Calculated properties

* Si-doped 2H-WS2 (P63/mmc) with 2.08% of S sites substituted (7.7×10²⁰ cm⁻³), non-SOC calculation, bulk layered phase, ordered array of charge-neutral dopants, undoped lattice constants from r2SCAN+rVV10: r2SCAN on r2SCAN+rVV10 geometries (remark: not checked against measurements) energy of the conduction valley at 0.25 of the way from K to H relative to the band edge (undoped host) 0.168 eV, change on doping in the energy of the conduction valley at 0.25 of the way from K to H relative to the band edge 0.022 eV
* HfSiO4 (hafnium orthosilicate) (space group I4_1/amd), Cu incorporated on the Hf sublattice (Cu_Hf): r2SCAN Bader charge of the Cu atom (defect charge +1) 1.55 e, Bader charge of the Cu atom (defect charge -1) 1.55 e, Bader charge of the Cu atom (defect charge -2) 1.37 e, Bader charge of the Cu atom (defect charge -3) 0.82 e
* HfZrO4 (hafnium zirconate) (space group Pc), pair made of W incorporated on the Hf sublattice and a native O interstitial (W_Hf–O_i), polar orthorhombic phase, Hf and Zr in alternate (001) planes, charge +1, spin 1/2, about C1 symmetry, nucleus: O with 1 W at 1.91 Å, 1 O at 1.97 Å, 1 Hf at 2.18 Å and 1 Zr at 2.46 Å, part of the defect, 1.97 Å from the atom with the most spin: HSE06 (remark: this charge is never the stable one; the sign means little, as η is near 1) quadrupole coupling eQVzz/h of ¹⁷O 4.28 MHz, field-gradient asymmetry η 0.94
* gaseous Cr(CO)4, name: tetracarbonylchromium: PBE0-D3(BJ)//ωB97X-D3(BJ) adiabatic electron affinity 1.81 eV
* zinc-blende SiGe (space group F-43m), interstitial B, an ordered alloy, net spin 0 μB at charge +1 and 1 μB at charge 0, in a metastable form at charge 0: r2SCAN (remark: one charge is never the lowest (negative U); from an extrapolated curve; such values missed their lab check) relaxation energy (charge 0, from the geometry of charge +1) 0.10 eV, Huang Rhys factor (charge 0, from the geometry of charge +1) 6.4
* α-aluminium oxide, pair made of Y incorporated on the Al sublattice and an O-site vacancy (Y_Al–V_O), total magnetization (μB): 0 for q = +2, 1 for q = +1, metastable minimum for q = +1: HISS (remark: this method missed its lab check) transition level above valence band (+2/+1) 4.40 eV, transition level below conduction band (+2/+1) 5.04 eV
* amorphous InGaZnO4 with a low mass density of 5.53 g cm⁻³, O atom (of a hydroxyl; neighbours Zn at 2.03 Å (which has 4 O), Zn at 2.05 Å (4 O), In at 2.47 Å (6 O); H at 0.968 Å; 0.97 Å from the defect) at interstitial H (charge +1; as a hydroxyl; nearest metals Zn at 2.5 Å, Zn at 2.5 Å, In at 2.8 Å, Zn at 3.4 Å and In at 3.5 Å), 1 eV line broadening, absolute energy scale set by the measured peak of ZnO: r2SCAN with half a core hole (remark: not checked against measurements; a learned potential made the glass) peak cross-section of the O K-edge absorption (1st of 3 peaks) 1.33 Mb, peak cross-section of the O K-edge absorption (2nd of 3 peaks) 1.18 Mb, peak cross-section of the O K-edge absorption (3rd of 3 peaks) 0.58 Mb
* GeSe (amorphous), reaction Ge-Se + H2O → Ge-OH + H-Se of one molecule with one Ge-Se bond, via the lowest-energy TS located among the bonds studied: r2SCAN+rVV10 (remark: barely checked against measurements; a learned potential made the glass; probably about 0.2 eV too low, to judge by coupled cluster on molecules) activation barrier (from the molecule's lowest state beside the bond) 0.68 eV
* BiSbTe3 (space group P2/m), Pb on Sb's site, an ordered alloy, in the growth that favours it most, with chemical potentials relative to the elements of -0.97 eV for Pb and -0.33 eV for Sb: r2SCAN+rVV10 with HSE06 band edges + a hydrogenic model with r2SCAN's band mass (remark: an unsure finite-size correction; not checked against measurements) formation energy with Fermi level at valence band top (charge 0) 0.28 eV
* hexagonal lanthanum(III) oxide (space group P-3m1), pair made of Zr incorporated on the La sublattice and a native O interstitial (Zr_La–O_i), charge +2, spin 1/2, about C1 symmetry, nucleus: La with 7 O at 2.34 to 2.74 Å, 4.76 Å from the atom with the most spin: HSE06 (remark: the isotropic part lacks core polarization) principal ¹³⁹La hyperfine value (smallest in size) 7.02 MHz, principal ¹³⁹La hyperfine value (middle in size) 7.15 MHz, principal ¹³⁹La hyperfine value (largest in size) 17.7 MHz
* gaseous Zr(OMe)4(CO), name: carbonyltetramethoxozirconium: G0W0@ωB97X-D3(BJ)//ωB97X-D3(BJ) (remark: not checked against measurements) binding energy of occupied level 13 (counted from the highest, with levels of like energy grouped) 19.9 eV, binding energy of occupied level 14 (counted from the highest, with levels of like energy grouped) 21.6 eV, binding energy of occupied level 15 (counted from the highest, with levels of like energy grouped) 29.6 eV, binding energy of occupied level 16 (counted from the highest, with levels of like energy grouped) 35.9 eV, binding energy of occupied level 17 (counted from the highest, with levels of like energy grouped) 37.0 eV
* the first intermediate in the aqueous cleavage of the Si-Si bond of SiF3-Si(OH)3 (a cluster model of silicon) by HF, 3 further explicit waters, etchant at 1 mol/L, associative path; at this point: adduct: B3LYP-D4/C-PCM Si-Si distance (bond to the leaving group) 2.363 Å, Si-O distance (new bond) 2.139 Å, angle between the new bond and the bond to the leaving group 85 degrees
* MoO2F2* → MoOF2* + O* on Mo(110) already carrying 14.3 × 10¹⁴ Zn adatoms/cm², lateral cell area: 1.12 nm²: r2SCAN+rVV10//rev-vdW-DF2 (remark: the same calculation in rev-vdW-DF2 missed its lab check on clean surfaces' barriers; the barrier may be too high, as the path starts above the reactants' lowest state) activation barrier from the adsorbed reactant 1.70 eV, energy of the transition state relative to the gas-phase reactant 0.02 eV
* RuAl (ruthenium monoaluminide) (space group Pm-3m), randomly distributed Pt_Ru substitutional defects, Ru-site fraction 24%, overall site fraction 11.8/100: PBEsol typical distance from Pt to the nearest Pt 2.98 Å, typical distance from Pt to the nearest Ru 2.95 Å, typical distance from Pt to the nearest Al 2.59 Å, typical distance from Ru to the nearest Ru 2.98 Å, typical distance from Ru to the nearest Al 2.54 Å, typical distance from Al to the nearest Al 2.90 Å
* amorphous In-Zn oxide (In:Zn = 5:1), In atom (bonded to 6 O at 2.11 to 2.24 Å), defect-free, quenched sample 7: LAK on r2SCAN geometries (remark: such values missed their lab check, which had only other elements; a learned potential made the glass) quadrupole coupling C_Q of ¹¹⁵In 114 MHz
* amorphous In-Ga-Zn oxide (In:Ga:Zn = 3:1:2), O atom (bonded to 3 In and 1 Zn; 3.00 Å from the defect) at interstitial H (charge +1; as a hydroxyl; nearest metals In at 2.5 Å, Ga at 2.5 Å, In at 2.6 Å, In at 2.7 Å and Zn at 2.8 Å): LAK on r2SCAN geometries (remark: such values missed their lab check; a learned potential made the glass) quadrupole coupling C_Q of ¹⁷O -2.35 MHz
* atomic oxygen incorporated interstitially just below the (10-10)-oriented Ru surface, most favorable subsurface site in the 2.15–4.3 Å depth range for the most weakly adsorbed atom at a coverage of 4.3 O atoms per nm² (3 per supercell), the rest left on the surface: rev-vdW-DF2 height of O above the clean surface's top atoms -2.99 Å, distance from O to the nearest Ru 1.89 Å, distance from O to the nearest other O of the layer 5.85 Å, Bader charge of O -0.92 e
* Na-doped m-HfO2 (P21/c), 6.25 cat% Na, with 4.69% compensating O vacancies, zero external stress, random alloy modelled by one Hf30Na2O61 SQS: r2SCAN (remark: not checked against measurements) mean optical permittivity 4.36
* the reaction CH3CH(CH3)O* → CH3CHCH3* + O* on Si/Ti-terminated Ti5Si3(0001): r2SCAN+rVV10//rev-vdW-DF2 (remark: the same calculation in rev-vdW-DF2 missed its lab check; run without spin, with rev-vdW-DF2's change with spin added; the program warned about an electronic state) activation barrier from the adsorbed reactant 0.84 eV
* amorphous In-Zn oxide (In:Zn = 2:1), O atom (neighbours In at 2.14 Å (which has 5 O), In at 2.19 Å (5 O), In at 2.24 Å (6 O), In at 2.28 Å (6 O)), defect-free, quenched sample 1, 1 eV broadening, energy scale calibrated to ZnO's measured peak: r2SCAN with half a core hole (remark: such values missed their lab check; a learned potential made the glass) onset of the O K-edge absorption (where the cross-section reaches 0.25 Mb) 531.49 eV, centroid of the O K-edge absorption (over 528 to 548 eV) 538.17 eV, peak energy of the O K-edge absorption (1st of 3 peaks) 534.1 eV, peak energy of the O K-edge absorption (2nd of 3 peaks) 536.8 eV, peak energy of the O K-edge absorption (3rd of 3 peaks) 542.3 eV
* CaF2 (calcium difluoride) (space group Fm-3m), pair made of La incorporated on the Ca sublattice and a Ca-site vacancy (La_Ca–V_Ca), charge -1, atom: F with 1 La at 2.30 Å and 2 Ca at 2.30 Å, 2.3 Å from the defect: HSE06 ΔSCF on r2SCAN geometries (remark: such values missed their lab check, which had only other elements) core-level F 1s binding-energy shift (relative to the perfect crystal) -0.45 eV
* NbAl3 (niobium trialuminide) (space group I4/mmm), vacancy-mediated Al self-diffusion, self-diffusion, X-rich limits taken at the pure elements or where vacancies form spontaneously, without other compounds of the system: optB86b-vdW on r2SCAN geometries (remark: the same calculation in r2SCAN missed its lab check; diffusion in real samples may be far faster) activation energy of diffusion with equilibrium vacancies (Nb-rich) 2.46 eV, activation energy of diffusion with equilibrium vacancies (Al-rich) 3.02 eV
* gas-phase dissociation AlCl2(hmds) → AlCl(hmds) + Cl, hmds: bis(trimethylsilyl)amido: PBE0-D3(BJ)//ωB97X-D3(BJ) (remark: not checked against measurements) bond dissociation energy at 0 K 5.05 eV
* rutile SnO2 (space group P42/mnm), N on O's site next to Zn on Sn's site, charge 0, spin 1/2, about C1 symmetry, nucleus: Sn with 6 O at 2.00 to 2.09 Å, 4.67 Å from the atom with the most spin: DD-PBE0 on HSE06 geometries net spin on the atom (in its Voronoi cell) 0.000 electrons
* w-Al0.67Sc0.33N(0001) capacitor (Pt(111) electrodes, shorted, V = 0), 8 cation planes thick, ordered alloy with zigzag chains of the rarer cation, fcc Pt strained to fit the film, abrupt single-domain model, polarized from bottom to top, with one added H atom in the layer of cation plane 5 from the bottom, one per 55 Å², neutral cell, planes counted from the interface that the polarization points away from: r2SCAN+rVV10 (remark: not checked against measurements) defect-induced band shift relative to the Fermi level in cation plane 7 -0.38 eV, defect-induced band shift relative to the Fermi level in cation plane 8 -0.17 eV
* polar orthorhombic (Pca21) Hf0.5Zr0.5O2 with Ge on 6.25% of the cation sites and Ce on 6.25% of the cation sites, stress-free, single Hf14Zr14Ge2Ce2O64 special quasirandom structure, collective polarization reversal through the Pbcm intermediate with oxygen crossing the cation planes: LDA (remark: the same calculation in r2SCAN+rVV10 missed its lab check; real films switch at far lower fields) intrinsic coercive field from the path's steepest slope (forward) 17.0 MV/cm, intrinsic coercive field from the path's steepest slope (backward) 16.8 MV/cm
* the gas-phase ligand exchange SiHI2CH3 + Al(CH3)3 → SiI2(CH3)2 + AlH(CH3)2: PBE0-D3(BJ)//ωB97X-D3(BJ) (remark: not checked against measurements) reaction enthalpy at 298 K -12.7 kJ/mol
* amorphous gallium zinc oxide with an atomic Ga:Zn ratio of 5:1, O atom (bonded to 2 Ga and 1 Zn at 1.87 to 1.97 Å), defect-free, melt-quenched sample 3: LAK on r2SCAN geometries (remark: such values missed their lab check; a learned potential made the glass) quadrupole coupling C_Q of ¹⁷O 5.53 MHz
* reaction ScCp2Cl* → ScCpCl* + (Cp)* on Al/Sc-terminated Al3Sc(111) precovered with 10.3 H per nm², lateral cell area: 2.03 nm²: harmonic transition-state theory on optB88-vdW//rev-vdW-DF2 (remark: the same calculation in rev-vdW-DF2 missed its lab check on clean surfaces' barriers; DFT didn't follow the whole path; may be too fast, as any rise to the separated fragments isn't counted) log10 of the forward rate constant in s⁻¹ (200 °C) 2.5, log10 of the forward rate constant in s⁻¹ (300 °C) 4.3, log10 of the forward rate constant in s⁻¹ (400 °C) 5.5
* SiO2 on Si0.75Ge0.25(001) strained to Si, Ge vacancy (charge -1; spin moment 1 μB; 6.3 Å into the Si0.75Ge0.25 from the interface; nearest its centre are Si at 1.7 Å, Si at 2.0 Å and Ge at 2.0 Å) in a stack: PBEsol on HSE06 geometries (remark: atoms' shifts narrowly missed their lab check; one small model of the interface; the alloy is an ordered stand-in) initial-state Si 2p binding-energy shift caused by the defect (one atom 3.6 Å from the defect's centre) -0.04 eV, initial-state Si 2p binding-energy shift caused by the defect (one atom 3.7 Å from the defect's centre, the lower in value of 2 sorts there) -0.43 eV, initial-state Si 2p binding-energy shift caused by the defect (one atom 3.7 Å from the defect's centre, the higher in value of 2 sorts there) -0.14 eV, initial-state Si 2p binding-energy shift caused by the defect (one atom 3.8 Å from the defect's centre, the lower in value of 2 sorts there) -0.32 eV, initial-state Si 2p binding-energy shift caused by the defect (one atom 3.8 Å from the defect's centre, the higher in value of 2 sorts there) -0.16 eV, initial-state Si 2p binding-energy shift caused by the defect (one atom 3.9 Å from the defect's centre, the 4th highest in value of 4 sorts there) -0.48 eV
* 4H-carborundum, pair made of B incorporated on the Si sublattice and Mg incorporated on the Si sublattice (B_Si–Mg_Si), Si_k–Si_k site pair, M(q = -1) = 2 μ_B, M(q = -2) = 1 μ_B: HISS (remark: the spin is unsure; this method missed its lab check) transition level above valence band (-1/-2) 1.30 eV, transition level below conduction band (-1/-2) 2.38 eV
* hydroxyl-covered anatase TiO2(001) with a terminal OH density of 4.7 × 10¹⁴ cm⁻², O atom (in C4H9O; bonded to C, and to Ti of the surface; accepting an H bond from O) of the adsorbed product of the step OH* + tBuOH → OtBu* + H2O, 0.78 nm⁻² coverage: r2SCAN ΔSCF on r2SCAN+rVV10 geometries (remark: not checked against measurements; the real surface's full reconstruction is left out; the product may have lower forms) core-level O 1s binding-energy shift (relative to O bonded to H and C in gaseous tBuOH) -1.73 eV, initial-state part of the O 1s shift (relative to O bonded to H and C in gaseous tBuOH) 1.24 eV, final-state (screening) part of the O 1s shift (relative to O bonded to H and C in gaseous tBuOH) -2.97 eV